Computed values

* InAlN2 (space group Pna21): hybrid DFT (HSE06) theoretical bandgap energy 2.82 eV; vs lab value: Al0.5In0.5N (alloy, wurtzite, P63mc): optical gap 2.56 eV (film, sputtered on sapphire, degenerate n-type 10^20-10^21 cm-3, Burstein-Moss shifted)
* wolframite indium tantalate: DD-r2SCANH with spin-orbit coupling theoretical bandgap energy 6.20 eV
* Cu3NbO4 (space group I-42m): hybrid DFT (HSE06) theoretical bandgap energy 1.38 eV
* gallium(III) telluride (Ga<sub>2</sub>Te<sub>3</sub>) (space group Cc, No. 9): HSEsol theoretical bandgap energy 1.31 eV; vs lab value: Ga2Te3 (F-43m): band gap 1.1 eV (298 K)
* ZnTlAsO<sub>4</sub> (space group P2<sub>1</sub>, No. 4): DD-r2SCANH with spin-orbit coupling theoretical bandgap energy 5.68 eV
* SrCo<sub>2</sub>As<sub>2</sub>O<sub>8</sub> (space group P-1, No. 2): r2SCAN+U theoretical bandgap energy 3.17 eV
* TiCaGe<sub>2</sub>O<sub>6</sub> (space group P2<sub>1</sub>/c, No. 14): DD-r2SCANH with spin-orbit coupling theoretical bandgap energy 4.22 eV
* CdSbAs (space group C2, No. 5): r2SCAN+rVV10 theoretical bandgap energy 0.39 eV
* wurtzite aluminum nitride: an optimally tuned hybrid theoretical bandgap energy 6.50 eV; vs lab value: band gap 6.2 eV (2H, 300 K)
* TaTlCl<sub>6</sub> (space group C2/c, No. 15): hybrid DFT (HSE06) theoretical bandgap energy 3.79 eV
* CdCu<sub>2</sub>SiS<sub>4</sub> (space group I-42m, No. 121): hybrid DFT (HSE06) theoretical bandgap energy 2.30 eV; vs lab value: CdCu2SiS4 (wurtz-stannite, Pmn21): band gap 2.45 eV (300 K, indirect)
* LiScO2 (space group R-3m): DD-r2SCANH theoretical bandgap energy 6.89 eV